First-principles data

With revTPSS, we obtain for B7N5Sb2 (I-4m2) a DOS within ~0.4 eV of EF of 0.170 states/eV per atom. Calculations on Hf2V3Co (R-3m) (+2% uniaxial strain along [11-20], other dimensions held) with HSE06 yield a theoretical energy gap of 0.00 eV. Calculations on InAuNiPd (Pmmm) (-1% biaxial strain in the (001) plane) with PBEsol yield a volume per atom of 15.1 Å3/atom. Calculations on Al3GaN3P (Amm2) (at 10 GPa) with PBEsol yield a volume per atom of 12.0 Å3/atom. With PBEsol, we obtain for LaPd4Zn2 (I4/mmm) a room-temperature resistivity of 13.6 uOhm cm. Calculations on Ag3Ru3MoW (Amm2) with HISS yield a theoretical energy gap of 0.00 eV. Calculations on ordered PdSi0.25Ge0.75 (Pmm2) with SevenNet-l3i5 (machine-learned potential) yield a volume per atom of 20.7 Å3/atom. Calculations on ZnHg2PbTe4 (Pmm2) with r2SCAN (remark: without LO-TO splitting) yield a highest Γ-point phonon frequency of 188 cm-1.